Computed values

With r²SCAN, we obtain for an O atom (bonded to 2 In and 2 Zn; 3.27 Å from the defect) at an O vacancy holding two H (charge +2; as one H on metal and a hydroxyl; the missing O was bonded to 1 In and 2 Zn; nearest metals Zn at 1.9 Å, In at 2.2 Å, Zn at 2.4 Å, In at 3.1 Å and Zn at 3.6 Å) in a-InGaZnO (In:Ga:Zn = 2:1:3) (remark: such values missed their lab check; a learned potential made the glass) a ¹⁷O quadrupolar coupling constant C_Q of 2.18 MHz and a quadrupolar asymmetry parameter ηQ of 0.32.
Calculations on Ir on C's site in C in Fd-3m (charge +1, no free-carrier scattering, 1e20 defects/cm³) with PBEsol (partly with r2SCAN force constants) + T-matrix and Boltzmann transport (remark: the same calculation in r2SCAN missed its lab check on dopants that give free carriers; from a small supercell, whose images affect the defect strongly) yield an average inverse phonon lifetime due to defects at 4 THz of 130 ns⁻¹, an average inverse phonon lifetime due to defects at 6 THz of 170 ns⁻¹, an average inverse phonon lifetime due to defects at 8 THz of 52 ns⁻¹, an average inverse phonon lifetime due to defects at 12 THz of 45 ns⁻¹, an average inverse phonon lifetime due to defects at 16 THz of 100 ns⁻¹ and an average inverse phonon lifetime due to defects at 24 THz of 110 ns⁻¹.
With LDA, we obtain for (Al, Ta) co-doped monoclinic Hf0.5Zr0.5O2 (P21/c) with 6.25% Al and 6.25% Ta on the cation sites (fully relaxed Hf14Zr14Al2Ta2O64 supercell, one special quasi-random structure) (remark: not checked against measurements) a total energy difference with respect to the polar Pca2_1 polymorph of -44.3 meV per formula unit.
Calculations on wurtzite AlN with 16.7% Mg and 16.7% Ge on the cation sublattice (fully relaxed Al32Mg8Ge8N48 supercell, one special quasi-random structure) with HSE06 yield a longitudinal acoustic velocity along c (open circuit) of 9.92 km s⁻¹.
With TASK on r2SCAN+rVV10 geometries, we obtain for 2H-WSe2 (P63/mmc) containing 2.0×10²¹ cm⁻³ substitutional As_Se defects (6.25% of Se sites) (bulk layered structure, periodically repeated neutral impurities, r2SCAN+rVV10 lattice of the pure host, spin-orbit coupling not included) (remark: the same calculation in HSE06 missed its lab check) an optical mass m_opt of the pristine host in the rigid-band approximation (RBA) at equivalent hole doping of 0.867 m₀ and an unscreened ħω_p (undoped host, rigid bands, same hole concentration) of 1.79 eV.
With LC-ωPBE + transition-state theory with a kT/h prefactor, we obtain for a Si dangling bond back-bonded to three N atoms near the interface of Si3N4 on the polar faces of Al0.25Ga0.75N (1.0 Å into the amorphous Si3N4 from interface 2, the N face, (000-1), of Al0.25Ga0.75N against Si3N4, total charge 0, reaction: among the atoms of Si• + HCl, a step that breaks N-Si and Si-H and forms N-H and Si-Cl) (remark: one path at one site in one model; a more direct path may be much lower; the dangling bond's spin starts on another atom; not checked against measurements) a log10 of the ZPE-corrected forward rate constant in s⁻¹ at 125 °C of 0.7 and a log10 of the ZPE-corrected forward rate constant in s⁻¹ at 400 °C of 5.9.
With ωB97M(2)//PBE0-D3(BJ), we obtain for the gas-phase reaction Zr(NMe2)3(OtBu) → Zr(NMe2)3(OH) + Me2C=CH2 (remark: not checked against measurements) a heat of reaction at 298 K (ΔH, negative if exothermic) of 77.7 kJ/mol.
Calculations on an O atom (bonded to 1 In, 1 Ga and 2 Zn at 1.84 to 2.38 Å) in amorphous In-Ga-Zn oxide (In:Ga:Zn = 2:1:1) (defect-free, quenched sample 4) with LAK on r2SCAN geometries (remark: such values missed their lab check; a learned potential made the glass) yield a ¹⁷O quadrupolar coupling constant C_Q of 2.09 MHz.
Calculations on the aqueous cleavage of the V-O bond of VO(OH)2-OVO(OH)2 (a cluster model of V2O5) by F⁻ (3 further explicit waters, etchant at 1 mol/L, a path on which the metal first binds the new group) with PBE0-D3(BJ)/SMD//B3LYP-D4 (remark: this method missed its lab check; the metal has fewer neighbors than in many solids, so may react far more easily than its film; the metal may hold too few waters; ωB97M-V's barriers on metals are below measured ones; forms with a further bridge, which can be much lower, were left out) yield a ΔG‡(25 °C, largest rise from reactants or any earlier minimum) of 46.9 kJ/mol and a lg(k/s⁻¹) per bond from Eyring theory at 25 °C and c(etchant) = 1 mol/L of 4.6.
With r2SCAN+rVV10, we obtain for NMe3 adsorbed on W(110), with half a layer of O in threefold hollows (2×1) (0.88 intact molecules per nm²) a Q_Bader(adsorbate), net of 0.12 e and an adsorption-induced work function change of -0.94 eV.
With PBE0-D3(BJ)//ωB97X-D3(BJ), we obtain for gaseous Bi(SiH3)2 (name: bis(silyl)bismuth) (remark: not checked against measurements) a vertical IP of 7.71 eV, an adiabatic ionization potential of 7.50 eV, an EA_v of 1.72 eV, an adiabatic electron affinity of 1.89 eV and an anion vertical detachment energy of 2.01 eV.
Calculations on an O atom (bonded to 3 In at 2.02 to 2.11 Å) in amorphous In-Ga-Zn oxide (In:Ga:Zn = 5:1:3) (defect-free, quenched sample 2) with LAK on r2SCAN geometries (remark: such values missed their lab check; a learned potential made the glass) yield a ¹⁷O quadrupolar coupling constant C_Q of 3.92 MHz.
Calculations on GaN(0001), with OH on three in four of the top Ga atoms and H2O on the rest, after replacing 2.9 OH per nm² by Br (1.05 nm² cell) with RPBE//r2SCAN+rVV10 (remark: a rebuilt layer, which a real surface needn't reach; the polar slab has an unscreened field; the starting surface has a lower form) yield a change in the vacuum level from the unmodified surface, with potentials aligned deep in the slab of 0.47 eV.
Calculations on one NH3 molecule in a-SiO2 with a low mass density (at rest in the deepest energy well of a single cell, centered 2.39 Å from the closest atom of the undisturbed matrix, with a closest contact of 1.98 Å between N and Si) with r2SCAN+rVV10 (remark: the glass is a bond-switching model) yield a Bader charge q_mol of the molecule of 0.07 e, a longest intramolecular bond length of 1.022 angstrom, a maximum host-atom displacement of 0.34 angstrom and a distortion energy of the glass matrix of 1.12 eV.
Calculations on carbon-doped HfO2, monoclinic P21/c polymorph, 12.5% cation-site doping (fully relaxed Hf28C4O64 supercell, one special quasi-random structure) with r2SCAN+rVV10 yield a tr(ε^S)/3 (static, relative) of 15.9, an ε_min^S (static, smallest principal value) of 14.0, a median principal value of the static relative permittivity tensor, constant strain of 16.1 and a largest principal static dielectric constant at fixed strain of 17.7.
Calculations on Pt5ZnAs in P4/mmm (r2SCAN structure) with PBEsol yield a vF (Fermi-surface average) of 5.18 ×10⁵ m/s.
With LAK on r2SCAN geometries, we obtain for an O atom (of a hydroxyl; neighbours Zn at 2.05 Å (which has 5 O), Zn at 2.08 Å (5 O), In at 2.34 Å (5 O); H at 0.973 Å; 0.97 Å from the defect) at interstitial H (charge +1; as a hydroxyl; nearest metals Zn at 2.5 Å, Zn at 2.6 Å, In at 2.7 Å, Zn at 2.9 Å and Zn at 3.0 Å) in amorphous InGaZnO4 (cooled at 3 K/ps) (remark: such values missed their lab check; a learned potential made the glass) a ¹⁷O quadrupolar coupling constant C_Q of -6.81 MHz and a quadrupolar asymmetry parameter ηQ of 0.48.
Calculations on an O atom (bonded to 1 In, 1 Ga and 2 Zn; 3.03 Å from the defect) at an O vacancy holding two H (charge 0; as two H on metals; the missing O was bonded to 3 In and 1 Zn; nearest metals In at 2.1 Å, Zn at 2.3 Å, In at 2.5 Å, In at 2.6 Å and Zn at 3.4 Å) in a-InGaZnO (In:Ga:Zn = 1:1:2) with LAK on r2SCAN geometries (remark: such values missed their lab check; a learned potential made the glass; includes a lasting rearrangement of the glass) yield a ¹⁷O quadrupolar coupling constant C_Q of -2.90 MHz.
Calculations on reacted Sn(NMe2)4 (turned into C8H25N4Sn (with H from the slab, on Hf and O)) on amorphous HfO2 with 6.7 OH per nm² (coverage 0.84 per nm²) with r2SCAN on r2SCAN+rVV10 geometries (remark: one small patch, and a learned potential made the glass; other products may be lower) yield a ΔE_vac relative to the adsorbate-free surface of -0.47 eV.
Calculations on rutile-type TiO2 with 1 Mg on the Ti sublattice and 2 F on the O sublattice per 8-formula-unit cell (lowest arrangement found, stress-free, space group C2/m, the ideal rutile cell's axes a ≤ b, single domain at 0 K and fixed strain) with LDA (remark: the same calculation in r2SCAN+rVV10 missed its lab check; functionals disagree over twofold along one direction; undoped rutile TiO2 comes out much too soft) yield a directionally averaged static relative permittivity εr of 92.0, a zero-frequency relative permittivity along a of 94.6, a static dielectric constant along b of 94.6 and a c-axis static dielectric constant of 86.9.
Calculations on Si on In's site next to a vacancy of Ga in CuAu-I ordered InGaAs2 in P-4m2 (an ordered alloy, in its lowest form at each charge) with HSE06 (remark: not checked against measurements) yield a defect relaxation volume in charge state -2 at EF = E_VBM of -29.4 Å3, a relaxation volume in charge state -2 with the Fermi level at the conduction band minimum of -62.7 Å3, a linear strain dependence of the formation energy under in-plane biaxial tension on (001), defect charge -2, Fermi level pinned at the valence band edge of 157 meV/%, a lower limit over orientations of the formation energy vs. tensile strain slope, [100] uniaxial stress in the tetragonal setting, charge -2, Fermi energy at the valence band edge of 76 meV/% and a max ∂E_form/∂ε for uniaxial stress along tetragonal [100], tension positive, maximum taken over orientations, charge state q = -2, εF = VBM of 77 meV/%.
With r2SCAN + T-matrix and Boltzmann transport, we obtain for C on O's site in α-Al2O3 in R-3c (charge -1, 1 unpaired electron, no free-carrier scattering, 1e20 defects/cm³) (remark: this method missed its lab check on dopants that give free carriers; the defect's scattering is probably a little low; leaves out scattering by the defect's spin or reorientation) a 300 K lattice thermal conductivity k⊥c of 36.2 W/m-K and a lattice contribution to the thermal conductivity in the c direction at 300 K of 37.8 W/m-K.
With B2GP-PLYP-D3(BJ)//ωB97X-D3(BJ), we obtain for the gas-phase dissociative electron attachment e⁻ + Si(SiH3)F → SiF⁻ + SiH3 (remark: not checked against measurements) a 0 K thermochemical limit for the reaction of 1.57 eV.
Calculations on *RuCl2(CO)3 + *O → *RuCl2(CO)2 + *CO2 on Ru(0001) with harmonic transition-state theory on r2SCAN+rVV10//rev-vdW-DF2 (remark: the same calculation in rev-vdW-DF2 missed its lab check on barriers; the saddle is only one stage's, and another may be higher; DFT didn't follow the whole path; further bonds break past the saddle) yield a log10 of the forward rate constant in s⁻¹ at 200 °C, per site at unit coverages of -6.0, a log10 of the forward rate constant in s⁻¹ at 300 °C, per site at unit coverages of -2.8, a log10 of the forward rate constant in s⁻¹ at 400 °C, per site at unit coverages of -0.6 and a base-10 logarithm of the per-site reverse rate constant in s⁻¹ at 300 °C and unit coverages of 4.5.